Calculated properties

B2GP-PLYP-D3(BJ)//ωB97X-D3(BJ) gives the gas-phase dissociative ionization e⁻ + V(SiMe3)Cl3 → VCl3 + SiMe3⁺ + 2 e⁻ (remark: not checked against measurements; spin-contaminated) a thermochemical threshold at 0 K of 7.79 eV.
r²SCAN with semicore states gives a Ga atom (bonded to 5 O at 1.87 to 2.23 Å) in amorphous ternary oxide containing gallium and zinc in a mole ratio of 5 to 1 (melt-quench model no. 8, without defects) (remark: such values missed their lab check; a learned potential made the glass) a ⁷¹Ga quadrupolar coupling constant C_Q of -15.3 MHz.
rev-vdW-DF2//r²SCAN+rVV10 gives the reaction O(surface) + 2 HCl(g) → 2 Cl(surface) + H2O(g) on surface obtained from clean α-MoO3(010) by exchanging 0.8 O/nm² for 2 Cl apiece (1.29 nm² supercell) (remark: not checked against measurements; a rebuilt layer, which a real surface needn't reach; the slab may be too thin) an integral reaction energy at this coverage, averaged from zero coverage of 0.60 eV.
DFT-HSE06 predicts that an In vacancy near the interface of pseudomorphic In0.5Ga0.5As on InP(001) (0.8 Å into InP from interface no. 1, site having 2 As and 2 P atoms as bonding partners) (remark: one site in one model; one charge is only metastable; this method missed its lab check) has a trap energy E_T − E_V for the -2/-3 transition, with respect to the In0.5Ga0.5As valence band of 0.61 eV, a trap depth below the In0.5Ga0.5As conduction band edge, -2/-3 transition of -0.09 eV, a trap energy E_T − E_V for the -2/-3 transition, with respect to the InP valence band of 1.07 eV and a trap depth below the InP conduction band edge, -2/-3 transition of 0.25 eV.
rev-vdW-DF2 gives the reaction Rh(acac)(cod)* + H* → Rh(cod)* + Hacac* on Rh(100) (Hacac: acetylacetone (enol), acac: acetylacetonate, cod: 1,5-cyclooctadiene) (remark: the saddle is only one stage's, and another may be higher; DFT didn't follow the whole path) a rhodium-oxygen distance in the activated complex (bond being broken) of 2.34 angstrom, a transition-state O–H distance for the bond being formed of 1.34 angstrom, a transition-state imaginary-mode wavenumber with immobile slab atoms, sign dropped of 1203 1/cm, a net charge on the adsorbate at the saddle point (Bader partitioning) of -0.25 e and a ZPE correction to the forward barrier of -0.06 eV.
rev-vdW-DF2 predicts that CHCHCCO/Ir(100) has a shortest interfacial C–Ir bond, adsorbate C to surface Ir of 2.02 angstrom, an adsorbate C–H bond length of 1.10 angstrom, a longest carbon-carbon bond length in the adsorbate of 1.50 angstrom and an adsorbate C–O bond length of 1.21 angstrom.
RPBE on r²SCAN geometries predicts that a Rh-for-Al substitution in TiAlN2 (space group I4_1/amd, #141) (ordered alloy) (remark: not checked against measurements) has a solution energy of Rh relative to bulk Rh and bulk Al of 4.06 eV.
DD-PBE0 on HSE06 geometries predicts that a Be-for-Ga substitution in GaN (charge 0, spin 1/2, about C3v symmetry, nucleus: Ga with 4 N at 1.93 to 1.95 Å, 1.94 Å from the atom with the most spin, mean of 3 alike) (remark: the isotropic part lacks core polarization) has an isotropic hf interaction constant a of ⁶⁹Ga of -91.6 MHz and a ⁶⁹Ga anisotropic hyperfine parameter b (A∥ = a + 2b) of -0.78 MHz.
PW6B95-D3(BJ)//ωB97X-D3(BJ) gives the reactant complex of the gas-phase ligand exchange Ru(CH2CHCH2)2(cod) + AlCl3 → Ru(CH2CHCH2)(cod)Cl + Al(CH2CHCH2)Cl2 (singlet; cod: 1,5-cyclooctadiene) (remark: not checked against measurements) an enthalpy change from the free reactants at 298 K of -70.4 kJ/mol.
DFT-HSE06 gives a vanadium-for-Ti substitution in anatase TiO2 (spin-polarized, total moment 0 μB at charge state +1 and 1 μB at charge state 0) (remark: such energies were too low in their lab check) a vertical PL energy, conduction band electron captured by the defect at q = +1 of 0.45 eV and a vertical photoionization energy for electron emission from charge state 0 of 2.54 eV.
r²SCAN+rVV10 gives the band of the symmetric B-H stretch of BH2 bonded to two Ge (one mode per cell) at the reacting site after the step BH3(g) → BH2* + H* (at the two atoms of one dimer (bare Ge and bare Ge)) on clean Ge(001)-2×1 (2.6 nm² cell) (remark: not checked against measurements; other bonds also changed, which the equation doesn't show; the product may have lower forms) an infrared band strength per cell for out-of-plane polarisation of 17 km/mol.
r²SCAN+rVV10 predicts that a cluster of 4 Rh atoms on pristine, unpassivated wurtzite ZnO(10-10) (lowest-energy isomer identified, without surface reaction) (remark: this method missed its lab check; the intact adatom is only metastable; its magnetic state differs between methods) has a cluster binding energy per atom vs. separated adatoms on the surface (positive = bound) of 1.27 eV and an E_(N−1) + E_1 − E_N (adsorbed clusters and isolated adatom) of 1.58 eV.
LAK with a full core hole on r²SCAN geometries predicts that an O atom (neighbours In at 2.02 Å (which has 6 O), In at 2.07 Å (5 O), In at 2.14 Å (6 O)) in amorphous ternary oxide containing indium and gallium in a mole ratio of 2 to 1 (pristine structure from quench run 2, 1 eV line broadening, absolute energy scale set by the measured peak of ZnO) (remark: not checked against measurements; a learned potential made the glass) has an O K-edge σ_abs at peak 1 of 3 of 1.21 Mb, an O K-edge XANES peak height (absolute cross section, 2nd of 3 peaks) of 0.68 Mb and a maximum cross-section of the 3rd of 3 peaks in the O K-edge absorption spectrum of 0.60 Mb.
r²SCAN with HSE06 band edges gives a Co-for-Al substitution in InAlP2 (space group P-4m2, #115) (remark: less sure for a partly filled d or f shell; this method missed its lab check) a trap level E_t − E_v (0/1−) of 0.52 eV and a trap depth E_c − E_t (0/1−) of 1.74 eV.
DFT-PBEsol predicts that the band of the antisymmetric N-H stretch of weakly hydrogen-bonded NH2 bonded to Si (the lower in wavenumber of 2 such; 2 modes per cell) at the reacting site after the step N-H* + HfI4 → N-HfI3* + HI on β-Si3N4(0001) functionalized with NH2 at 6.0/nm² and NH at 6.0/nm² (1.5 nm² surface cell) (remark: not checked against measurements; the product may have lower forms) has an infrared band strength per cell for out-of-plane polarisation of 0.3 km/mol.
PBE0-D3(BJ) on r²SCAN+rVV10 geometries predicts that the reaction Si-C + H2S → Si-SH + H-C of one molecule with one Si-C bond in amorphous silicon oxycarbide with 9% C and no H (modelled as Si42C10O64) (lowest found in a search over such bonds) (remark: barely checked against measurements; the glass is a bond-switching model; probably about 0.2 eV too low, to judge by coupled cluster on molecules) has a relative TS energy ΔE_TS (w.r.t. the gas-phase reactant and guest-free glass) of 1.49 eV.